Simulation summary

formula & symmetry & theory & shear modulus μ [GPa] & tensile modulus [GPa] \\
\hline
AlFeSc & Amm2 & DFT (r2SCAN) & 70 & 170 \\
Ni$_{12}$Fe$_{3}$Li & P4/mmm & DFT (r2SCAN) & 97 & 249 \\
SnInCo & Pnma & DFT (r2SCAN) & 47 & 118 \\
Na$_{2}$RbBO$_{3}$ & Pmmn & DFT (r2SCAN) & 22 & 59 \\
GaCuHf & P6$_{3}$/mmc & DFT (r2SCAN) & 81 & 203 \\
Al$_{3}$FeSc$_{4}$ & P4/mmm & DFT (r2SCAN) & 34 & 89 \\
SrCa2(PO4)2 & R-3m & DFT (r2SCAN) & 46 & 120 \\
Ti3NbAu2C2 & P3m1 & DFT (r2SCAN) & 68 & 180 \\
FeMnB & C2/m & DFT (r2SCAN) & 135 & 325 \\
SnAg$_{2}$Se$_{2}$S & Cmc2$_{1}$ & r2SCAN+rVV10 & 11 & 31 \\
W$_{2}$ZnO$_{6}$ & Pmn2$_{1}$ & r2SCAN+U & 74 & 191 \\
CrOF & Pmn2$_{1}$ & r2SCAN+U+rVV10 & 76 & 200 \\
ZnTeO$_{4}$ & F-43m & DFT (r2SCAN) & 9 & 27 \\
FeCaF$_{5}$ & P2$_{1}$/c & r2SCAN+U & 29 & 74 \\
WVHf & Cmcm & DFT (r2SCAN) & 51 & 140 \\
Ni$_{2}$CaO$_{4}$ & Cmcm & DFT (r2SCAN) & 82 & 215 \\